Computed values

Cu5Ru3Ti8 (P4mm)
functional: DFT (LDA)
remark: doubtful: it includes the strain energy of another functional's geometry
formation energy from the elements: -0.15 eV per atom